First-principles data

We ran r²SCAN+rVV10 on the band of the C-C stretch of CH bonded to two C and Hf (mixed with the bend of CH bonded to two C and Hf; C-C stretch of CH3 bonded to C; the highest in wavenumber of 3 such; 2 modes per cell) at the reacting site after the step O-H* + Hf(MeCp)2Me(OMe) → O-Hf(MeCp)2(OMe)* + CH4 on α-cristobalite SiO2(101) with 4.9 single silanols per nm² (1.6 nm² cell) (remark: not checked against measurements; the product may have lower forms) and found that its infrared intensity (per cell, field normal to the surface) is 1.5 km/mol.